First-principles data

Compound; System; Functional; Remark; Result
calcium-doped tetragonal HfO2 (space group P42/nmc) with Ca on 3.12% of its cation sites and compensating vacancies on 1.56% of its O sites; film constrained in plane to the (111) net of the polar phase, biaxially strained by +3%, own lowest-energy orientation, alloy modeled by one Hf31CaO63 SQS; r2SCAN+rVV10; "this method missed its lab check; the tetragonal cell is distorted, and is tetragonal only on average"; "mean static permittivity (at fixed strain) 25.1; static permittivity normal to the film (at fixed strain, with its fourfold axis at about 55° to the film's normal) 22.1; lowest principal static permittivity (at fixed strain) 20.7; middle principal static permittivity (at fixed strain) 24.7; highest principal static permittivity (at fixed strain) 29.8"
rutile TiO2 with 2 Al for Ti and 1 O vacancy in 16 formula units; lowest arrangement found, (101) film at 0% biaxial strain, space group Fmm2, the ideal rutile cell's axes, single domain at 0 K and fixed strain; r2SCAN+rVV10 with PBEsol's Born charges and ε∞; "this method missed its lab check; a very soft mode makes the permittivity uncertain normal to the film; functionals give different space groups; for one orientation of the dopants; the cell is polar, so this may be a frozen ferroelectric's response; undoped rutile TiO2 comes out much too soft"; "mean static permittivity 373; static permittivity normal to the film 680; static permittivity along a 95.4; static permittivity along b 95.4; static permittivity along c 930"
rutile-phase TiO2 containing 2 Ga in place of Ti and 1 vacant O site per 8 formula units; fully strained single-domain (101) epilayer on RuO2, lowest-energy configuration sampled, SG P1, axes as in ideal rutile, at 0 K and constant strain; r2SCAN+rVV10 with PBEsol's Born charges and ε∞; "this method missed its lab check; for one orientation of the dopants; undoped rutile TiO2 comes out much too soft"; "mean static permittivity 75.4; static permittivity normal to the film 74.5; static permittivity along a 97.0; static permittivity along b 76.5; static permittivity along c 52.7"
polar orthorhombic (Pca21) Hf0.25Zr0.75O2 with uncompensated vacancies on 1.56% of the O sites; stress-free, one quasi-random Zr24Hf8O63 cell; r²SCAN; not checked against measurements; "mean static permittivity (at fixed strain) 24.7; mean optical permittivity 5.17; static permittivity along the long axis a (at fixed strain) 21.4; static permittivity along b (at fixed strain) 26.7; static permittivity along the polar axis c (at fixed strain) 26.1"
yttrium-doped Hf0.5Zr0.5O2, monoclinic P21/c polymorph, 6.25% cation-site substitution, 1.56% of O sites vacant as compensation; film constrained in plane to the (001) net of the polar phase, biaxially strained by -1%, own lowest-energy orientation, alloy modeled by one Hf15Zr15Y2O63 SQS; r²SCAN; not checked against measurements; "mean static permittivity (at fixed strain) 18.0; static permittivity normal to the film (at fixed strain, with its long axis along the film's normal and its twofold axis in the film's plane) 15.7; mean optical permittivity 4.64; lowest principal static permittivity (at fixed strain) 15.3; middle principal static permittivity (at fixed strain) 19.0; highest principal static permittivity (at fixed strain) 19.5"
vacancy-compensated Ba-doped Pca2₁ HfO2, Ba on 3.12% of cation sites and vacancies on 1.56% of O sites; (111) film, in-plane biaxial strain +3%, a single quasi-random Hf31BaO63 configuration; r²SCAN; not checked against measurements; "mean static permittivity (at fixed strain) 27.9; static permittivity normal to the film (at fixed strain) 25.8; mean optical permittivity 4.63; static permittivity along the long axis a (at fixed strain) 21.0; static permittivity along b (at fixed strain) 29.4; static permittivity along the polar axis c (at fixed strain) 33.4"
HfO2, polar orthorhombic phase (Pca21); fully relaxed cell; HSE06; -; "mean static permittivity (at fixed strain) 20.8; static permittivity along the long axis a (at fixed strain) 18.4; static permittivity along b (at fixed strain) 22.6; static permittivity along the polar axis c (at fixed strain) 21.3"
monoclinic (P21/c) Hf0.5Zr0.5O2 with Gd on 12.5% of the cation sites and compensating vacancies on 3.12% of the O sites; clamped to the polar phase's (001) plane at +2% biaxial strain, in its own lowest orientation, one quasi-random Hf14Zr14Gd4O62 cell; r²SCAN; not checked against measurements; "mean static permittivity (at fixed strain) 18.9; static permittivity normal to the film (at fixed strain, with its long axis in the film's plane and its twofold axis in the film's plane) 21.1; mean optical permittivity 4.57; lowest principal static permittivity (at fixed strain) 16.5; middle principal static permittivity (at fixed strain) 19.2; highest principal static permittivity (at fixed strain) 21.1"
scandium-doped tetragonal HfO2 (space group P42/nmc) with Sc on 6.25% of its cation sites and compensating vacancies on 1.56% of its O sites; film constrained in plane to the (111) net of the polar phase, biaxially strained by -2%, own lowest-energy orientation, alloy modeled by one Hf30Sc2O63 SQS; r2SCAN+rVV10; "this method missed its lab check; the tetragonal cell is distorted, and is tetragonal only on average"; "mean static permittivity (at fixed strain) 34.0; static permittivity normal to the film (at fixed strain, with its fourfold axis at about 55° to the film's normal) 35.5; lowest principal static permittivity (at fixed strain) 18.1; middle principal static permittivity (at fixed strain) 38.9; highest principal static permittivity (at fixed strain) 45.1"
polar orthorhombic (Pca21) HfO2 with Pr on 6.25% of the cation sites and compensating vacancies on 1.56% of the O sites; stress-free, one quasi-random Hf30Pr2O63 cell; PBEsol; -; "mean static permittivity (at fixed strain) 23.0; static permittivity along the long axis a (at fixed strain) 20.5; static permittivity along b (at fixed strain) 24.8; static permittivity along the polar axis c (at fixed strain) 23.8"
vacancy-compensated Lu-doped Pca2₁ ZrO2, Lu on 6.25% of cation sites and vacancies on 1.56% of O sites; (001) film, in-plane biaxial strain 0%, a single quasi-random Zr30Lu2O63 configuration; r²SCAN; not checked against measurements; "mean static permittivity (at fixed strain) 25.6; static permittivity normal to the film (at fixed strain) 28.1; mean optical permittivity 4.95; static permittivity along the long axis a (at fixed strain) 21.5; static permittivity along b (at fixed strain) 27.1; static permittivity along the polar axis c (at fixed strain) 28.1"
t-phase HfO2 (space group P42/nmc) with 3.12 cation% Y and 3.12 cation% Ta; no applied stress, one SQS realization with cell contents Hf30YTaO64; HSE06; "the same calculation in r2SCAN+rVV10 missed its lab check; the tetragonal cell is distorted, and is tetragonal only on average; the cell is held, and may deform if free"; "mean static permittivity (at fixed strain) 58.5; lowest principal static permittivity (at fixed strain) 18.7; middle principal static permittivity (at fixed strain) 75.5; highest principal static permittivity (at fixed strain) 81.3"
polar orthorhombic (Pca21) ZrO2; (011) film at +1% biaxial strain; r²SCAN; not checked against measurements; "mean static permittivity (at fixed strain) 26.9; static permittivity normal to the film (at fixed strain) 28.8; mean optical permittivity 5.03; static permittivity along the long axis a (at fixed strain) 22.5; static permittivity along b (at fixed strain) 29.1; static permittivity along the polar axis c (at fixed strain) 29.2"
monoclinic (P21/c) Hf0.5Zr0.5O2 with Al on 6.25% of the cation sites, Si on 3.12% of the cation sites and compensating vacancies on 1.56% of the O sites; stress-free, one quasi-random Zr15Hf14Al2SiO63 cell; PBEsol; -; "mean static permittivity (at fixed strain) 19.3; lowest principal static permittivity (at fixed strain) 16.3; middle principal static permittivity (at fixed strain) 19.1; highest principal static permittivity (at fixed strain) 22.6"
polar orthorhombic (Pca21) ZrO2 with Mg on 3.12% of the cation sites and Nb on 6.25% of the cation sites; stress-free, one quasi-random Zr29Nb2MgO64 cell; PBEsol; -; "mean static permittivity (at fixed strain) 27.2; static permittivity along the long axis a (at fixed strain) 23.3; static permittivity along b (at fixed strain) 30.0; static permittivity along the polar axis c (at fixed strain) 28.4"
anatase TiO2 co-doped with 1 In and 1 Ta on Ti sites per 8 formula units; lowest-energy configuration in the search, zero-stress geometry, symmetry P2, a ≤ b along the parent anatase axes, single-domain crystal at constant strain, 0 K; PBEsol; "the same calculation in r2SCAN+rVV10 missed its lab check; a very soft mode makes the permittivity uncertain along one axis; functionals disagree over twofold along one direction; functionals disagree on whether it's polar; the cell is polar, so this may be a frozen ferroelectric's response; its symmetry isn't settled"; "mean static permittivity 164; static permittivity along a 233; static permittivity along b 233; static permittivity along c 24.6"